First-principles data

| compound | symmetry | functional | result |
|---|---|---|---|
| LaBrClF | R3m, rhombohedral | r²SCAN+rVV10 | me*[001] 36 mₑ |
| Ba2MgB2S6 | C2/m | DFT-r2SCAN | me*[010] 0.47 mₑ; effective electron mass at 23° to the ab-plane normal 1.0 mₑ; [10−1]-direction electron mass 1.6 mₑ |
| Na4AlCr3O8 | R-3m, rhombohedral | r²SCAN+U | electron effective mass in the ab plane 1.4 mₑ; me*[001] 3.8 mₑ |
| CsRbZrO3 | C2/c, monoclinic | DFT-r2SCAN | me*[010] 0.42 mₑ; electron effective mass at 8° from the a axis 0.47 mₑ; effective electron mass at 8° to the ab-plane normal 0.52 mₑ |
| Mn5(HAsO4)2(AsO4)2·10H2O | P-1, triclinic | r²SCAN+U | effective mass of electrons at an angle of 13° to the normal of the (100) plane 0.44 mₑ; electron effective mass me* (10° off the b-axis) 0.51 mₑ; effective electron mass at 2° to the ab-plane normal 0.64 mₑ |
| BaAgSb | P6_3/mmc, hexagonal | r²SCAN+rVV10 | electron effective mass in the ab plane 0.22 mₑ; me*[001] 0.99 mₑ |
| Li4NiSeO6 | C2, monoclinic | r²SCAN+U | electron effective mass me* at 4° to [101] 0.62 mₑ; me*[010] 0.86 mₑ; electron effective mass me* at 4° to [10−1] 1.2 mₑ |
| Cu2Fe5(PO4)6 | P-1, triclinic | r²SCAN+U | me*[010] 39 mₑ |